Computed values

## BeV2O6 (C2), N substituting for O (site 3 of 3), 4.17% N
r²SCAN results
net magnetic moment of the simulation cell (spin only): 1 μB
maximum local spin moment: 0.668 μB

## rhombohedral strontium bismuth aluminum oxide SrBi2Al2O7 (R32), neutral Bi vacancy defect, 48-site supercell
SOGGA results
net magnetic moment of the simulation cell (spin only): 3.001 μB
maximum local spin moment: 0.629 μB

## GeBi4Te7 (P-3m1), Pt substituting for Bi (site 2 of 2), 1 in 12
BEEF-vdW results
net magnetic moment of the simulation cell (spin only): 0.992 μB
maximum local spin moment: 0.221 μB

## rhombohedral magnesium chromium gallium sulfide Mg2Cr3GaS8 (R-3m), neutral Mg on the Cr site, 28-site supercell
r2SCAN+rVV10 results
remark: not the ground state
net magnetic moment of the simulation cell (spin only): 14 μB
maximum local spin moment: 2.886 μB

## cubic Hf-Mn-Ir compound Hf2MnIr (Fm-3m), Ni substitutional on Ir, substituted fraction x = 1/8
HSE results
remark: doubtful
net magnetic moment of the simulation cell (spin only): 1.872 μB
maximum local spin moment: 1.148 μB

## tetragonal K2HF (P4/mmm), Ba substitutional on K (next to 4 F and 2 H), substituted fraction x = 1/16
DFT-LDA results
remark: doubtful: the moment doesn't fit the electron count, so bands are partly filled on this k-mesh
net magnetic moment of the simulation cell (spin only): 0.695 μB
maximum local spin moment: 0.041 μB

## hexagonal WO3 (P6/mmm), Ti substituting for W, 11.1% Ti
r²SCAN results
remark: doubtful
net magnetic moment of the simulation cell (spin only): 0.230 μB
maximum local spin moment: 0.025 μB

## rhombohedral lanthanum iron zinc oxide La2FeZnO6 (R-3), Ti substitutional on La, substituted fraction x = 1/8
HISS results
net magnetic moment of the simulation cell (spin only): 17 μB
maximum local spin moment: 4.168 μB